Computed values

reaction [Ca(H₂O)₉]²⁺ + SO₄²⁻ ⇌ [Ca(SO₄)(H₂O)₅] + 4 H₂O in aqueous solution, ligand, in any protonation state: sulfate | r²SCAN-D4/SMD//B3LYP-D4 with no outer waters (remark: the same calculation in ωB97M-V/SMD missed its lab check; the method's mean absolute error on like measurements is 8.8 log units) | lg K for complex formation at 25 °C 12.1
freestanding (001)-oriented Hf₀.₅Zr₀.₅O₂ thin film 6 cation layers thick, cut from the ferroelectric orthorhombic Pca2_1 phase, polar axis c, Hf and Zr in alternate planes, with 1 × (O replaced by N on the positive face and H⁺ added on the negative face) per 26 Å² cell | r²SCAN+rVV10 (remark: not checked against measurements) | film-center polar displacement along the bulk polar direction divided by the bulk polar displacement 108 % | magnitude of the lateral cation–anion polar displacement at the film's mid-thickness 0.010 Å | polar displacement of cations relative to anions at the film center, toward the positive surface 0.312 Å